{"formula": "post-perovskite CoNaF3", "case": "(110) face, 11.4 Å thick film", "xc": "HSE06", "calculated band gap [eV]": 4.52}
{"formula": "NbHfAlO6", "sg": "P42nm, #102", "xc": "RS-DDH", "calculated maximum gap around the Fermi energy [eV]": 4.545, "calculated HOMO-LUMO energy gap ΔE_HL [eV]": 4.545}
{"formula": "Zn3Sc4Si", "sg": "R-3m, #166", "case": "neutral point defect Si_Zn (next to 8 Sc and 6 Zn), 32-atom supercell", "xc": "PBEsol", "density of states within about 0.4 eV of the Fermi energy [states/eV per atom]": 0.636}
{"formula": "WMoBi4O12", "sg": "C2, #5", "xc": "LDA", "remark": "doubtful: it includes the strain energy of another functional's geometry", "formation energy per atom [eV/atom]": -1.99}
{"formula": "RhLa2Ge", "sg": "Amm2, #38", "case": "neutral point defect Rh_i, 24 atoms per supercell, pure elements as reference", "xc": "PET-MAD-S 1.6 (machine-learned potential)", "ΔE_f [eV]": 0.13}
{"formula": "RuBi2O6", "sg": "C2/m", "case": "Se substituting for Bi (8-fold site), 1 in 8", "xc": "r2SCAN", "unit-cell parameter a [Å]": 16.09, "b [Å]": 3.759, "lattice parameter c [Å]": 8.242, "average bond length at the dopant site (8 nearest neighbors) [Å]": 2.562, "change in cell volume per atom [%]": 3.154}
{"formula": "Sn2Zn2Cu4SeS3Te4", "sg": "Cm, #8", "xc": "r2SCAN", "formation energy per atom [eV/atom]": -0.37}
{"formula": "AlRbS2", "sg": "Ama2, #40", "case": "point defect Te_S (5-fold site), on 1 of 16 sublattice sites", "xc": "HSE06", "calculated maximum gap around the Fermi energy [eV]": 3.776, "calculated HOMO-LUMO energy gap ΔE_HL [eV]": 3.776}
{"formula": "Pb2Tl2Se3", "sg": "C2/m, #12", "case": "(110) face, 8.2 Å thick film", "xc": "HSE06", "average nearest-neighbor distance [Å]": 2.826, "film thickness measured between the outermost atomic centers [Å]": 6.790, "shortest nearest-neighbor distance [Å]": 2.719}
{"formula": "B5P2As2Sb", "sg": "Imm2, #44", "case": "point defect Hg_B (next to 2 As and 2 Sb), on 1 of 25 sublattice sites", "xc": "LDA", "remark": "doubtful", "M_tot per cell [Bohr magnetons]": 0.094, "largest atomic spin magnetic moment [Bohr magnetons]": 0.024}
{"formula": "In4GaAs5", "sg": "Cm", "case": "neutral In vacancy (site 4 of 4), 30-atom cell", "xc": "r2SCAN", "remark": "doubtful", "M_tot per cell [Bohr magnetons]": 1.026}
{"formula": "Fe5O8", "sg": "C2/m", "xc": "r2SCAN", "density of states within about 0.4 eV of the Fermi energy [states/eV per atom]": 0.261, "spin polarization near E_F [%]": -77.44, "largest atomic spin magnetic moment [Bohr magnetons]": 4.045}
{"formula": "TlRbS5", "sg": "Cm, #8", "xc": "HSE06", "calculated maximum gap around the Fermi energy [eV]": 2.550, "calculated HOMO-LUMO energy gap ΔE_HL [eV]": 2.550}
{"formula": "VIr3", "sg": "Pm-3m", "xc": "rMS-RPBEl", "density of states within about 0.4 eV of the Fermi energy [states/eV per atom]": 0.584}
{"formula": "ZrSn2F8", "sg": "C2/m, #12", "case": "2D slab, 1L", "xc": "HISS", "calculated direct gap E_g,dir [eV]": 6.339}
{"formula": "Ru4NbY3", "sg": "P4/mmm, #123", "case": "(110) face, 4.6 Å thick film", "xc": "HISS", "calculated band gap [eV]": 0.00}
{"formula": "Cd8SSe3Te4", "sg": "P3m1", "case": "Cl substituting for Se (site 2 of 3), 1 in 9", "xc": "PBEsol", "substitution energy E_sub [eV]": 0.27}
{"formula": "A15 PdV3", "sg": "Pm-3n, #223", "case": "point defect Mo_V, dopant: Mo, 4.17%", "xc": "r2SCAN", "unit-cell parameter a [Å]": 4.790, "average bond length at the dopant site (14 nearest neighbors) [Å]": 2.799, "change in cell volume per atom [%]": 0.582}
{"formula": "Al3CuPt", "sg": "P3m1, #156", "case": "(11-20) face, 4.2 Å thick film", "xc": "PBEsol", "density of states within about 0.2 eV of the Fermi energy [states/eV per atom]": 0.385}
{"formula": "VW5Mo6", "sg": "Immm", "case": "(001) surface, 13.3 Å film", "xc": "r2SCAN", "surface energy σ [J/m^2]": 3.24}
{"formula": "LaRh2Cu4", "sg": "I4/mmm", "case": "Zr substituting for La, 1 in 4", "xc": "r2SCAN", "substitution energy E_sub [eV]": 0.52}
{"formula": "Mg2Pt", "sg": "I4/mcm", "case": "(101) surface, 6.3 Å film", "xc": "r²SCAN+SOC", "vacuum work function [eV]": 3.92}
{"formula": "GaNiFe2", "sg": "I4/mmm, #139", "case": "point defect Hg_Ga, on 1 of 9 sublattice sites", "xc": "r2SCAN", "remark": "doubtful: it includes the strain energy of another functional's geometry", "substitution energy E_sub [eV]": 1.91}
{"formula": "SnSc3O", "sg": "Pm-3m, #221", "case": "neutral point defect Va_O, 35 atoms per supercell, pure elements as reference", "xc": "PBEsol", "ΔE_f [eV]": 5.88}
{"formula": "Sc3Ga2N5", "case": "(001) film, about 8 Å thick ({110} on the underlying cubic axes), with Sb for the outermost N", "xc": "optB88-vdW", "vacuum work function [eV]": 4.99}
{"formula": "normal spinel V2ZnO4", "case": "point defect Pt_V, on 1 of 8 sublattice sites", "xc": "BEEF-vdW", "remark": "not the ground state; doubtful: it includes the strain energy of another functional's geometry", "substitution energy E_sub [eV]": 5.87}
{"formula": "Y2Pd6Sb3", "sg": "P31m", "case": "In substituting for Sb, 1 in 9", "xc": "r2SCAN", "unit-cell parameter a [Å]": 7.650, "lattice parameter c [Å]": 4.463, "average bond length at the dopant site (5 nearest neighbors) [Å]": 2.621, "change in cell volume per atom [%]": -0.218}
{"formula": "M-type TaGdO4", "sg": "C2/c, #15", "case": "point defect Li_Ta, on 1 of 4 sublattice sites", "xc": "PBEsol", "M_tot per cell [Bohr magnetons]": 24, "largest atomic spin magnetic moment [Bohr magnetons]": 6.817}
{"formula": "ZrS2Br2", "case": "point defect Cl_Br in a sheet, dopant: Cl, 6.25%", "xc": "HISS", "remark": "doubtful: the result may have an error that comes from the set-up or the analysis", "ionisation energy [eV]": 7.17}
{"formula": "delafossite AlCuO2", "sg": "R-3m, #166", "case": "point defect Pd_Cu, on 1 of 16 sublattice sites", "xc": "HSE06", "calculated maximum gap around the Fermi energy [eV]": 1.635, "calculated HOMO-LUMO energy gap ΔE_HL [eV]": 1.301, "M_tot per cell [Bohr magnetons]": 1, "largest atomic spin magnetic moment [Bohr magnetons]": 0.421}
{"formula": "Sc3Sb2S", "sg": "P-3m1, #164", "xc": "SevenNet-l3i5 (machine-learned potential)", "cell volume per atom [Å3/atom]": 22.8}
{"formula": "SnCdK2S4", "sg": "C2, #5", "case": "(100) face, 17.7 Å thick film", "xc": "r²SCAN+D3(BJ)", "surface energy σ [J/m^2]": 0.38}